Calculated properties

gaseous AuCl2, name: gold dichloride by ωB97M-V//ωB97X-D3(BJ) → Cl 3p AO contribution to the excess-electron MO (optimized anion) 58 %, Au 5d AO contribution to the excess-electron MO (optimized anion) 42 %, RMS radius of the excess-electron orbital in the relaxed anion 2.1 Å
CH$_{2}$CC* + O* → CHCC* + OH* on Rh(211) by RPBE//rev-vdW-DF2 (remark: not checked against measurements) → Δ$_{r}$E for separately adsorbed species 0.24 eV
InGaZnO$_{4}$ quenched into the amorphous state at 270 K ps⁻¹, In atom (bonded to 6 O; 3.65 Å from the defect) at an O vacancy (charge 0; the missing O was bonded to 2 In and 1 Ga; nearest metals In at 1.7 Å, In at 2.1 Å, Ga at 2.4 Å, Ga at 3.1 Å and Ga at 3.4 Å) by r2SCAN (remark: such values missed their lab check, which had only other elements; a learned potential made the glass; the structure isn't a minimum in HSE06) → quadrupole coupling constant C_Q of ¹¹⁵In -179 MHz, asymmetry parameter of the nuclear quadrupole interaction 0.22
rutile TiO2 with 2 N for O and 1 O vacancy in 16 formula units, lowest arrangement found, stress-free, space group Cm, the ideal rutile cell's axes a ≤ b by LDA (remark: not checked against measurements) → cell parameter a 4.559 Å, unit cell parameter b 4.559 Å, c-axis lattice constant 2.937 Å, formula-unit volume 30.52 Å³, maximum angular distortion of the unit cell from 90° 0.8 deg